Q: What does HSE06 hybrid DFT give for Ca(OH)At [C2/m]?
A: The calculated smallest direct gap is 3.65 eV, the calculated band gap with SOC is 2.85 eV and the calculated Eg^dir (with SOC) is 2.97 eV.